Computed values

Formula, Case, Functional, Result
TiSi(210) slab with one Al atom substituted at the Ti site 3.1 Å below its Si/Ti-terminated surface, axes b < c < a, rev-vdW-DF2, vertical offset of Al above the highest atoms of the clean substrate -2.80 Å; off-centre displacement of the aluminum atom 0.36 Å; Al–Si NN distance 2.57 Å; Al–Ti NN distance 2.77 Å; Bader charge on Al 1.42 e; maximum host-atom displacement Δr_max 0.24 Å
Al in place of one Nb atom 0.7 Å below the Si-terminated NbSi2(10-12) surface, -, rev-vdW-DF2, vertical offset of Al above the highest atoms of the clean substrate -0.65 Å; off-centre displacement of the aluminum atom 0.19 Å; Al–Si NN distance 2.61 Å; Al–Nb NN distance 3.09 Å; Bader charge on Al 1.15 e; maximum host-atom displacement Δr_max 0.93 Å
substitutional Al at the Mo site 1.2 Å below the Si-terminated (101̄1) surface of hexagonal MoSi₂, Al relaxes off the site, rev-vdW-DF2, vertical offset of Al above the highest atoms of the clean substrate -0.41 Å; off-centre displacement of the aluminum atom 0.98 Å; Al–Si NN distance 2.59 Å; Al–Mo NN distance 2.87 Å; Bader charge on Al 1.25 e; maximum host-atom displacement Δr_max 0.35 Å
Al in place of one Si atom 4.9 Å below the Ni/Si-terminated NiSi(111) surface, axes b < a < c, rev-vdW-DF2, vertical offset of Al above the highest atoms of the clean substrate -4.87 Å; off-centre displacement of the aluminum atom 0.09 Å; Al–Ni NN distance 2.38 Å; Al–Si NN distance 2.69 Å; Bader charge on Al 1.77 e; maximum host-atom displacement Δr_max 0.15 Å
Al in place of one Ti atom 0.2 Å below the Si/Ti-terminated Ti5Si3(0001) surface, -, rev-vdW-DF2, vertical offset of Al above the highest atoms of the clean substrate -0.28 Å; off-centre displacement of the aluminum atom 0.22 Å; Al–Si NN distance 2.59 Å; Al–Ti NN distance 2.96 Å; Bader charge on Al 0.77 e; maximum host-atom displacement Δr_max 0.14 Å
single Al dopant replacing a host atom 0.7 Å under the Mo(111) surface, -, rev-vdW-DF2, vertical offset of Al above the highest atoms of the clean substrate -0.65 Å; off-centre displacement of the aluminum atom 0.08 Å; Al–Mo NN distance 2.72 Å; Bader charge on Al 0.72 e; maximum host-atom displacement Δr_max 0.08 Å
Al substituting for one Ni atom at a depth of 0.7 Å in Si-terminated NiSi₂(111), -, rev-vdW-DF2, vertical offset of Al above the highest atoms of the clean substrate 0.08 Å; off-centre displacement of the aluminum atom 0.80 Å; Al–Si NN distance 2.49 Å; Bader charge on Al 1.58 e; maximum host-atom displacement Δr_max 0.38 Å
"Al_Si in WSi₂(112) (tetragonal phase, Si termination, depth 2.5 Å)", -, rev-vdW-DF2, vertical offset of Al above the highest atoms of the clean substrate -2.51 Å; off-centre displacement of the aluminum atom 0.04 Å; Al–Si NN distance 2.51 Å; Al–W NN distance 2.63 Å; Bader charge on Al 1.85 e; maximum host-atom displacement Δr_max 0.35 Å
single Al dopant replacing a host atom 2.1 Å under the Cu(111) surface, -, rev-vdW-DF2, vertical offset of Al above the highest atoms of the clean substrate -2.04 Å; off-centre displacement of the aluminum atom 0.01 Å; Al–Cu NN distance 2.55 Å; Bader charge on Al 1.57 e; maximum host-atom displacement Δr_max 0.04 Å
single Al dopant replacing a host atom 4.3 Å under the Rh(111) surface, -, rev-vdW-DF2, vertical offset of Al above the highest atoms of the clean substrate -4.35 Å; off-centre displacement of the aluminum atom 0.01 Å; Al–Rh NN distance 2.67 Å; Bader charge on Al 1.96 e; maximum host-atom displacement Δr_max 0.03 Å
Al in place of one Co atom 4.1 Å below the Al/Co-terminated CoAl(110) surface, -, rev-vdW-DF2, vertical offset of Al above the highest atoms of the clean substrate -4.06 Å; off-centre displacement of the aluminum atom 0.08 Å; distance d(Al–Al) to the nearest Al 2.55 Å; Al–Co NN distance 2.74 Å; Bader charge on Al 0.32 e; maximum host-atom displacement Δr_max 0.17 Å
single Al dopant replacing a host atom 2.2 Å under the Nb(110) surface, -, rev-vdW-DF2, vertical offset of Al above the highest atoms of the clean substrate -2.27 Å; off-centre displacement of the aluminum atom 0.02 Å; Al–Nb NN distance 2.83 Å; Bader charge on Al 0.09 e; maximum host-atom displacement Δr_max 0.12 Å